Calculated properties

Compound & Symmetry & Case & Method & Remark & Result & expt. \\
\hline
Hf$_{4}$CN$_{2}$ & I$\bar{4}$m2, #119 & - & PET-OMAD-S (machine-learned potential) & - & lowest zone-center optical phonon frequency (negative if imaginary) 129.9 1/cm & - \\
In$_{3}$Ga$_{2}$AlAs$_{6}$ & P3m1, #156 & - & PBEsol & - & cell parameter a 4.159 Å; cell length c 20.43 Å & - \\
beta-Ge$_{3}$N$_{4}$ & - & neutral point defect $\mathrm{Cu_{i}}$, 28-atom cell, N-rich growth conditions & PBEsol+D3(BJ) & doubtful: it includes the strain energy of another functional's geometry & formation enthalpy 3.0 eV & - \\
DyLaRu$_{6}$B$_{4}$ & P6/mmm, #191 & - & MACE-MPA-0 (machine-learned potential) & - & formation energy from the elements -0.4 eV per atom & - \\
Rb2N2O3S3 & Pm & - & PBEsol & - & ⟨d$_{NN}$⟩ for S 1.704 Å & - \\
Ba$_{2}$SrTi$_{3}$O$_{9}$ & P4mm, #99 & neutral point defect $\mathrm{v_{Ti}}$ (site 2 of 3), pure-element reservoirs, 30-atom supercell & MACE-MPA-0 (machine-learned potential) & - & formation enthalpy 13.3 eV & - \\
Cu$_{2}$ZnO$_{4}$ & Fddd, #70 & neutral point defect $\mathrm{Cu_{Zn}}$, pure-element reservoirs, 28-atom supercell & PBE & - & formation enthalpy 2.0 eV & - \\
MgCdZn$_{4}$O$_{6}$ & P3m1, #156 & - & LDA & - & calculated widest gap in the density of states around E$_{F}$ 0.441 eV; calculated electronic gap between occupied and empty levels 0.441 eV & - \\
PtTe2 & P-3m1 & - & PBE & - & cell parameter a 4.086 Å; cell length c 5.379 Å; density 9.614 g/cm3; mean distance to the closest neighbouring atom 2.724 Å; smallest interatomic separation 2.724 Å & a = 4.026, c = 5.221 Å (Cd(OH)2 type, 293 K, X-ray powder diffraction), density = 9.8 g/cm³ (CdI2 type, single crystal, slightly Pt-deficient, trace S, hydrostatic weighing) \\
In3Al2NAs4 & R3m & - & PET-OMAD-S (machine-learned potential) & - & K$_{0}$ 66 GPa & - \\
(0 1 0)-oriented ordered NiSi$_{0.5}$Ge$_{0.5}$ surface & Pmc2$_{1}$, #26 & 11.3 Å thick film & r2SCAN & doubtful: it includes the strain energy of another functional's geometry & specific surface energy 2.2 J/m² & - \\
ordered Hf$_{0.5}$Ti$_{0.5}$O$_{2}$ & Pmc2$_{1}$, #26 & neutral point defect $\mathrm{v_{O}}$ (next to 2 Ti), pure-element reservoirs, 24-atom supercell & SevenNet-0 (machine-learned potential) & doubtful & formation enthalpy 5.8 eV & - \\
(1 0 0)-oriented LiBeAs surface & P4/nmm, #129 & 7.5 Å thick film & SCAN & doubtful: it includes the strain energy of another functional's geometry & specific surface energy 0.7 J/m² & - \\
Li2Zn & R3m & (11-20) surface, 10.0 Å film & PET-OMat-S (machine-learned potential) & - & specific surface energy 0.4 J/m² & - \\
ordered Sn$_{0.5}$Ge$_{0.5}$Se & Pmc2$_{1}$, #26 & two-dimensional (2D) nanosheet, 3-layer-thick film & LDA & - & calculated energy band gap 0.5 eV & - \\
(0 1 0)-oriented ordered TiSi$_{0.5}$Ge$_{0.5}$ surface & C2/m, #12 & 3.6 Å thick film & PBEsol & - & specific surface energy 1.8 J/m² & - \\
NiCdZnSn & P3m1 & - & PBE & doubtful: it includes the strain energy of another functional's geometry & formation energy from the elements 0.0 eV per atom & - \\
NbS2Cl2 & C2/m & - & HSE06@PBE & - & calculated smallest valence-to-conduction band gap at the same k-point 2.217 eV & - \\
(1 0 0)-oriented Cu$_{2}$MnSn surface & Ama2, #40 & 6.4 Å thick film & PBEsol & not the ground state & density of states within about 0.2 eV of the Fermi energy 0.791 states/eV per atom; spin polarization P close to the Fermi level -28.32 %; largest atomic spin magnetic moment 3.526 μ_B & - \\
Th2Ag & I4/mcm & (101) surface, 6.8 Å film & r2SCAN & - & mean distance to the closest neighbouring atom 3.094 Å; film thickness t from the outermost nuclear positions 5.088 Å; smallest interatomic separation 3.013 Å & - \\
MnAu$_{2}$Al & Fm$\bar{3}$m, #225 & - & MACE-MPA-0 (machine-learned potential) & - & formation energy from the elements -0.3 eV per atom & - \\
ordered Al$_{1.5}$Ga$_{0.5}$O$_{3}$ & Cm, #8 & neutral point defect $\mathrm{v_{Al}}$ (site 1 of 3), 30-site supercell & PBEsol & - & total spin magnetic moment of the cell 3 μ_B; largest atomic spin magnetic moment 0.469 μ_B & - \\
Ge3As4 & I-43d & substitutional Ce on the Ge site, 1 in 12 & SevenNet-0 (machine-learned potential) & - & substitution energy E$_{sub}$ -2.0 eV & - \\
(1 1 0)-oriented zinc-blende Si$_{0.5}$Ge$_{0.5}$ surface & - & d$_{slab}$ = 3.9 Å, hydrogen termination & LAK & - & calculated energy band gap 2.7 eV & Si0.5Ge0.5 (alloy, amorphous): optical gap = 1.43 eV (film, hydrogenated a-Si,Ge:H, about 50 at.% Ge, magnetron sputtered, Tauc plot) \\